Calculated properties

When RbNpF6 (No. 148) is calculated with r2SCAN, the conduction-band density-of-states effective mass is 37 m₀, the effective conduction band density of states (300 K) is 5.6e+21 per cm³, the energy of the next same-spin conduction band above the lowest conduction band is 0.00 eV, the E_CBM(opposite spin) − E_CBM is 0.47 eV, the mdh* is 27 m₀ and the effective DOS Nv (T = 300 K) is 3.4e+21 per cm³.
When pyrochlore Sc2Si2O7 (No. 227) is calculated with r2SCAN, the conduction-band density-of-states effective mass is 13 m₀, the effective conduction band density of states (300 K) is 1.1e+21 per cm³, the energy separation between the two lowest conduction bands is 0.00 eV, the hole eff. mass is 2.2 m₀, the mdh* is 10 m₀ and the effective DOS Nv (T = 300 K) is 8e+20 per cm³.
We ran r2SCAN on NaSr3BiO6 (R-3c) and found that its conduction-band density-of-states effective mass is 0.50 m₀, its effective conduction band density of states (300 K) is 8.8e+18 per cm³, its energy separation between the two lowest conduction bands is 0.73 eV, its hole eff. mass is 3.4 m₀, its mdh* is 6.5 m₀ and its effective DOS Nv (T = 300 K) is 4.2e+20 per cm³.
When TbEr(PO4)2 (No. 119) is calculated with r2SCAN, the conduction-band density-of-states effective mass is 3.9 m₀, the effective conduction band density of states (300 K) is 2e+20 per cm³, the energy separation between the two lowest conduction bands is 0.07 eV, the hole eff. mass is 3.1 m₀, the mdh* is 4.2 m₀ and the effective DOS Nv (T = 300 K) is 2.2e+20 per cm³.
When SrPd2S3 (No. 92) is calculated with r2SCAN, the conduction-band density-of-states effective mass is 3.5 m₀, the effective conduction band density of states (300 K) is 1.6e+20 per cm³, the energy separation between the two lowest conduction bands is 0.00 eV, the hole eff. mass is 1.4 m₀, the mdh* is 1.5 m₀ and the effective DOS Nv (T = 300 K) is 4.6e+19 per cm³.
We ran r²SCAN+rVV10 on Na3CdSbSe4 (No. 14) and found that its conduction-band density-of-states effective mass is 0.96 m₀, its effective conduction band density of states (300 K) is 2.3e+19 per cm³, its energy separation between the two lowest conduction bands is 0.00 eV, its hole eff. mass is 1.7 m₀, its mdh* is 3.4 m₀ and its effective DOS Nv (T = 300 K) is 1.6e+20 per cm³.
We ran r²SCAN+rVV10 on C9H9ClO (No. 43) and found that its conduction-band density-of-states effective mass is 6.0 m₀, its effective conduction band density of states (300 K) is 3.7e+20 per cm³, its energy separation between the two lowest conduction bands is 0.00 eV, its hole eff. mass is 5.0 m₀, its mdh* is 5.7 m₀ and its effective DOS Nv (T = 300 K) is 3.4e+20 per cm³.
When La7CoCl12 (R-3) is calculated with r²SCAN+rVV10, the conduction-band density-of-states effective mass is 13 m₀, the effective conduction band density of states (300 K) is 1.2e+21 per cm³, the energy separation between the two lowest conduction bands is 0.00 eV, the hole eff. mass is 3.1 m₀, the mdh* is 7.3 m₀ and the effective DOS Nv (T = 300 K) is 4.9e+20 per cm³.
We ran r²SCAN+U on Fr2MoOF5 (I4mm) and found that its conduction-band density-of-states effective mass is 7.1 m₀, its effective conduction band density of states (300 K) is 4.7e+20 per cm³, its energy of the next same-spin conduction band above the lowest conduction band is 0.00 eV, its E_CBM(opposite spin) − E_CBM is 0.59 eV, its hole eff. mass is 50 m₀ and its mdh* is 18 m₀.
When CsPaTeO6 (No. 74) is calculated with r2SCAN, the conduction-band density-of-states effective mass is 2.0 m₀, the effective conduction band density of states (300 K) is 7e+19 per cm³, the energy separation between the two lowest conduction bands is 0.53 eV, the hole eff. mass is 3.0 m₀, the mdh* is 2.5 m₀ and the effective DOS Nv (T = 300 K) is 1e+20 per cm³.
We ran r²SCAN+rVV10 on C5H6CoO4 (No. 13) and found that its conduction-band density-of-states effective mass is 22 m₀, its effective conduction band density of states (300 K) is 2.5e+21 per cm³, its energy of the next same-spin conduction band above the lowest conduction band is 0.00 eV, its mdh* is 31 m₀, its effective DOS Nv (T = 300 K) is 4.3e+21 per cm³ and its valence-band separation Ev1 − Ev2 within the VBM spin channel is 0.00 eV.
When LiCuBr2 (I-42d) is calculated with r2SCAN, the conduction-band density-of-states effective mass is 0.33 m₀, the effective conduction band density of states (300 K) is 4.8e+18 per cm³, the energy separation between the two lowest conduction bands is 1.48 eV, the hole eff. mass is 3.5 m₀, the mdh* is 3.7 m₀ and the effective DOS Nv (T = 300 K) is 1.8e+20 per cm³.
We ran r²SCAN+rVV10 on Rb2Mg2InBr7 (No. 139) and found that its conduction-band density-of-states effective mass is 0.74 m₀, its effective conduction band density of states (300 K) is 1.6e+19 per cm³, its energy separation between the two lowest conduction bands is 0.05 eV, its hole eff. mass is 2.3 m₀, its mdh* is 4.2 m₀ and its effective DOS Nv (T = 300 K) is 2.2e+20 per cm³.
We ran r2SCAN on NaAlUO5 (No. 15) and found that its conduction-band density-of-states effective mass is 43 m₀, its effective conduction band density of states (300 K) is 7.1e+21 per cm³, its energy separation between the two lowest conduction bands is 0.00 eV, its hole eff. mass is 3.9 m₀, its mdh* is 9.5 m₀ and its effective DOS Nv (T = 300 K) is 7.4e+20 per cm³.
When BaIn2Se4 (No. 70) is calculated with r²SCAN+rVV10, the conduction-band density-of-states effective mass is 0.26 m₀, the effective conduction band density of states (300 K) is 3.4e+18 per cm³, the energy separation between the two lowest conduction bands is 0.38 eV, the hole eff. mass is 1.3 m₀, the mdh* is 2.7 m₀ and the effective DOS Nv (T = 300 K) is 1.1e+20 per cm³.
We ran r²SCAN+rVV10 on C5H9NO (No. 14) and found that its conduction-band density-of-states effective mass is 3.0 m₀, its effective conduction band density of states (300 K) is 1.3e+20 per cm³, its energy separation between the two lowest conduction bands is 0.00 eV, its hole eff. mass is 4.8 m₀, its mdh* is 6.1 m₀ and its effective DOS Nv (T = 300 K) is 3.8e+20 per cm³.
We ran r2SCAN on Na2AgHgF8 (P-1) and found that its conduction-band density-of-states effective mass is 11 m₀, its effective conduction band density of states (300 K) is 9.2e+20 per cm³, its energy of the next same-spin conduction band above the lowest conduction band is 0.46 eV, its E_CBM(opposite spin) − E_CBM is 0.49 eV, its hole eff. mass is 20 m₀ and its mdh* is 14 m₀.
We ran r²SCAN+rVV10 on V2Se9 (C2/c) and found that its conduction-band density-of-states effective mass is 3.1 m₀, its effective conduction band density of states (300 K) is 1.3e+20 per cm³, its energy of the next same-spin conduction band above the lowest conduction band is 0.00 eV, its hole eff. mass is 5.8 m₀, its mdh* is 6.8 m₀ and its effective DOS Nv (T = 300 K) is 4.4e+20 per cm³.
When K2MgPa2Se6 (No. 12) is calculated with r²SCAN+rVV10, the conduction-band density-of-states effective mass is 4.8 m₀, the effective conduction band density of states (300 K) is 2.6e+20 per cm³, the energy of the next same-spin conduction band above the lowest conduction band is 0.07 eV, the mdh* is 29 m₀, the effective DOS Nv (T = 300 K) is 4e+21 per cm³ and the valence-band separation Ev1 − Ev2 within the VBM spin channel is 1.89 eV.
When Rb2SnCl4F2 (No. 12) is calculated with r²SCAN+rVV10, the conduction-band density-of-states effective mass is 0.96 m₀, the effective conduction band density of states (300 K) is 2.4e+19 per cm³, the energy separation between the two lowest conduction bands is 3.11 eV, the hole eff. mass is 2.0 m₀, the mdh* is 5.0 m₀ and the effective DOS Nv (T = 300 K) is 2.8e+20 per cm³.
We ran r²SCAN+rVV10 on Ca6As2PBr3 (No. 12) and found that its conduction-band density-of-states effective mass is 1.1 m₀, its effective conduction band density of states (300 K) is 3.1e+19 per cm³, its energy separation between the two lowest conduction bands is 0.51 eV, its hole eff. mass is 1.9 m₀, its mdh* is 2.8 m₀ and its effective DOS Nv (T = 300 K) is 1.2e+20 per cm³.
When MnF2·2H2O (No. 12) is calculated with r²SCAN+U+rVV10, the conduction-band density-of-states effective mass is 0.51 m₀, the effective conduction band density of states (300 K) is 9.2e+18 per cm³, the energy of the next same-spin conduction band above the lowest conduction band is 1.21 eV, the hole eff. mass is 16 m₀, the mdh* is 15 m₀ and the effective DOS Nv (T = 300 K) is 1.4e+21 per cm³.
When half-Heusler ScPtSb (F-43m) is calculated with r2SCAN, the conduction-band density-of-states effective mass is 2.8 m₀, the effective conduction band density of states (300 K) is 1.2e+20 per cm³, the energy separation between the two lowest conduction bands is 0.77 eV, the hole eff. mass is 0.35 m₀, the mdh* is 1.2 m₀ and the effective DOS Nv (T = 300 K) is 3.4e+19 per cm³.
We ran r²SCAN+U+rVV10 on MnGe2Cl6 (No. 12) and found that its conduction-band density-of-states effective mass is 0.79 m₀, its effective conduction band density of states (300 K) is 1.8e+19 per cm³, its energy of the next same-spin conduction band above the lowest conduction band is 0.53 eV, its hole eff. mass is 2.7 m₀, its mdh* is 4.3 m₀ and its effective DOS Nv (T = 300 K) is 2.3e+20 per cm³.